Simulation summary

theta-Al2O3 (space group C2/m, monoclinic), Ga–Mg complex (Ga_Al–Mg_Al), charge 0, spin 1/2, on the Al site with 4 O at a mean 1.77 Å and the Al site with 6 O at a mean 1.93 Å, about C1 symmetry, nucleus: Al with 6 O at 1.87 to 1.97 Å, 1.97 Å from the atom with the most spin | PBEsol on HSE06 geometries (remark: HSE06, which gave the structure, may spread the hole too far) | e²qQ/h of ²⁷Al 3.47 MHz | integrated spin magnetization in the atom's Voronoi volume -0.004 electrons